{"compound": "TaVMoS6", "space_group": "P3m1", "method": "r2SCAN+D3(BJ)", "remark": "doubtful", "elastic stiffness constant C44 [GPa]": 14.42, "Poisson's ratio ν_H in the Hill approximation": 0.235}
{"compound": "ScInS2", "space_group": "#194", "system": "-4.5% (0001) biaxial strain", "method": "PBEsol", "minimum optical phonon frequency ω_min at the Γ point (imaginary modes negative) [cm^-1]": 35.31}
{"compound": "AgInGeO4", "space_group": "I-4", "method": "PBEsol", "remark": "doubtful", "static k value": 10}
{"compound": "Pb3Zr2SnO9", "space_group": "P3m1", "method": "PBEsol", "theoretical band gap E_g [eV]": 3.0}
{"compound": "Zr4GeSi", "space_group": "#97", "method": "r²SCAN", "lattice parameter a [angstrom]": 6.648, "lattice parameter c [angstrom]": 5.353, "density ρ [g cm⁻³]": 6.535, "average nearest-neighbor distance [angstrom]": 2.788, "shortest Si nearest-neighbour distance [angstrom]": 2.677, "longest Si bond length in the first coordination shell [angstrom]": 2.843}
{"compound": "TiPdAuIn", "space_group": "#216", "system": "in the unit cell of TiPdCuIn", "method": "AM05", "DOS near E_F (about ±0.2 eV) [states/eV per atom]": 0.544, "mean Fermi velocity ⟨v_F⟩ [10⁵ m/s]": 4.266}
{"compound": "Sr2Mg2HfScPt4", "space_group": "C222", "method": "PBEsol", "minimum optical phonon frequency ω_min at the Γ point (imaginary modes negative) [cm^-1]": 63.19}
{"compound": "KZrNO5", "space_group": "#15", "method": "r²SCAN", "remark": "doubtful", "m_h* (harmonic average over directions) [m₀]": 2.287}
{"compound": "Nb3W3AlSn", "space_group": "#146", "method": "PBEsol", "elastic stiffness constant C33 [GPa]": 321.7, "elastic stiffness constant C44 [GPa]": 123.0, "Poisson's ratio ν_H in the Hill approximation": 0.296, "polycrystalline P-wave velocity [km s⁻¹]": 5.401, "transverse sound velocity v_t of the polycrystalline aggregate [km s⁻¹]": 2.908, "Debye characteristic temperature from elastic data [K]": 378.4}
{"compound": "barium tetrafluorostannate", "space_group": "#38", "method": "SG4", "electron band mass [m₀]": 0.57}
{"compound": "Ca2SnSe2S", "space_group": "#44", "method": "r²SCAN", "lattice parameter a [angstrom]": 4.167, "lattice parameter b [angstrom]": 5.910, "lattice parameter c [angstrom]": 12.57, "density ρ [g cm⁻³]": 4.170, "average nearest-neighbor distance [angstrom]": 2.919, "shortest Sn nearest-neighbour distance [angstrom]": 2.954}
{"compound": "VWIrCu", "space_group": "#47", "method": "HSE12", "theoretical band gap E_g [eV]": 0.0}
{"compound": "Ga2Al5P4As3", "space_group": "#160", "system": "in the unit cell of Ga2Al5P4Sb3", "method": "HSE06", "theoretical band gap E_g [eV]": 1.6}
{"compound": "CoPdCu2N", "space_group": "#123", "system": "-1.5% (001) biaxial strain", "method": "r2SCAN+SOC", "remark": "doubtful", "DOS near E_F (about ±0.2 eV) [states/eV per atom]": 0.664}
{"compound": "Mg2Pd3Zn", "space_group": "#123", "method": "r²SCAN", "remark": "without LO-TO splitting", "ω_max(Γ) [cm^-1]": 291}
{"compound": "MgGeSe3", "space_group": "#148", "method": "HSE06", "average volume per atom [Å3/atom]": 22}